We ran ωB97M-V//ωB97X-D3(BJ) on the gas-phase dissociative ionization e⁻ + CoCp(CO)(thf) → Co(CO)(thf)⁺ + Cp + 2 e⁻ (thf: tetrahydrofuran) (remark: not checked against measurements; the double hybrid and the other functionals disagree; a ground state's spin is unsure) and found that its thermochemical reaction threshold ΔE(0 K) is 8.54 eV.

We ran ωB97X-D3(BJ) on the prereaction complex for the ligand exchange HfH2I2(g) + SiH4(g) → HfH3I(g) + SiH3I(g) (spin multiplicity 1) and found that its Hf–I distance (bond broken in the reaction) is 2.66 angstrom, its Mayer bond order of the Hf–I bond broken in the reaction is 1.16, its Si–H distance (bond broken in the reaction) is 1.50 angstrom, its Mayer bond order of the Si–H bond broken in the reaction is 0.76, its Hf-H bond distance (bond that forms during the reaction) is 2.22 angstrom and its Mayer bond order of the Hf–H bond formed in the reaction is 0.16.

We ran r2SCAN on Zn diffusing interstitially in cubic Y2O3 (Ia-3) (path: the lowest for long-range travel, charge +2) (remark: not checked against measurements) and found that its migration barrier is 0.78 eV, its pressure derivative of the migration barrier, dE_m/dP is -3.3 Å3, its biaxial strain sensitivity of the activation energy for migration, (001) plane, tension positive, signed minimum over orientations is -12 meV/%, its strain derivative of the migration barrier for biaxial strain in the (001) plane (tensile positive), maximum over orientations is 63 meV/%, its smallest signed change in migration barrier per unit tensile strain over all orientations, uniaxial stress along [110] is -39 meV/% and its maximum strain derivative of the migration barrier over orientations, uniaxial stress along [110] (tensile strain positive) is 77 meV/%.

We ran r2SCAN+rVV10 on a C atom (bonded to H and 2 C) of intact adsorbed hexafluoroacetylacetone (enol) on bare monoclinic HfO2(001) (coverage 0.95 per nm²) (remark: the surface is metastable, as it has a lower form; at best metastable, as a reacted form is lower; a bond of the surface opens) and found that its d(C–H) is 1.08 angstrom, its shortest C–C bond is 1.33 angstrom, its longest C-C bond distance is 1.50 angstrom and its height h above the top non-H atom of the adsorbate-free slab is 2.2 angstrom.

We ran ωB97X-D3(BJ) on the transition state of the gas-phase oxidative addition WCp2 + Cl2 → WCp2Cl2 (singlet-state reaction) (remark: spin-contaminated) and found that its breaking Cl–Cl bond length is 1.98 angstrom, its Mayer bond order for the chlorine–chlorine bond being cleaved is 1.09, its r(W–Cl) of the shorter forming bond is 3.92 angstrom, its MBO(W-Cl), shorter forming bond is 0.02, its longer incipient W-Cl bond distance is 5.00 angstrom and its Mayer bond order of the longer forming W–Cl bond is 0.00.

We ran PBE0-D3(BJ)/SMD//B3LYP-D4 on the hydrolysis of the Si-Si bond in Si(SiH3)(OH)2-SiH3 (a cluster model of silicon) in aqueous solution (in water alone, 1 additional explicit solvent water, associative mechanism) (remark: this method missed its lab check) and found that its Gibbs free energy barrier at 25 °C (largest rise from the reactants or any preceding minimum) is 110.9 kJ/mol and its per-bond log10 TST rate (rate in s⁻¹) in water alone at T = 25 °C is -6.6.

When Se on C's site in 4H-SiC (P63mc) (4H polytype, charge +1, spin 1/2, on the hexagonal site of C, about Cs symmetry, nucleus: Se with 4 Si at 2.24 to 2.35 Å, part of the defect, 2.35 Å from the atom with the most spin) is calculated with DD-PBE0 on HSE06 geometries, the Voronoi spin population of the atom is 0.021 electrons.

When an ordered monolayer of C6H6O (R-OH → RO* + H*, R = phenyl, H* on a surface anion) on uncoated rutile-phase TiO2(110) (2.61 × 10¹⁴ molecules/cm², 1 per cell) is calculated with rev-vdW-DF2 (remark: sensitive to the slab's thickness), the mean count of surface attachment bonds is 1 per molecule and the d(O_mol–Ti_surf) is 1.85 angstrom.

We ran ωB97M-V/SMD//B3LYP-D4 on the silicon nitride wet-etch step in which water, aided by H3PO4, cleaves the Si-N bond of the model cluster SiF3-NHSi(NH2)3 in aqueous solution (with 3 extra explicit water molecules and 1 M etchant, via an associative route) (remark: this method missed its lab check) and found that its electronic energy of INT3 (adduct) relative to the separated reactants is -106.4 kJ/mol, its electronic energy change from the isolated reactants to the fourth TS (cleavage of the silicon–nitrogen bond) is -96.6 kJ/mol and its ΔE_elec of the product complex vs. separated reactants is -136.5 kJ/mol.

When a Zn atom (bonded to 4 O; 3.18 Å from the defect) at an O vacancy with one H 2.8 Å away (charge -1; as H on metal; the missing O was bonded to 1 Ga and 2 Zn; the metals nearest to the vacant site are Zn at 1.5 Å, Ga at 1.6 Å, Zn at 1.9 Å, Zn at 3.2 Å and Zn at 3.5 Å) in amorphous Ga-Zn oxide (Ga:Zn = 1:5) is calculated with r2SCAN (remark: such values missed their lab check; a learned potential made the glass; metals trap two of the electrons, and in HSE06 such forms are almost never as stable as charge +1), the electric quadrupole interaction constant C_Q(⁶⁷Zn) is -19.2 MHz and the EFG asymmetry parameter η is 0.83.

When gaseous IrHClI(CO)2 is calculated with ωB97X-D3(BJ), the permanent dipole moment is 4.59 D.

When the aqueous half-reaction [Cu(C6H12NO4)(H2O)2]⁺ + e⁻ ⇌ [Cu(C6H12NO4)(H2O)] + H2O (ligand, in any protonation state: bicinate) is calculated with r2SCAN-D4/SMD//B3LYP-D4 with no outer waters and a literature proton hydration energy (remark: the same calculation in ωB97M-V/SMD missed its lab check; the method's mean absolute error on like measurements is 0.26 V), the standard reduction potential on the SHE scale is -0.37 V.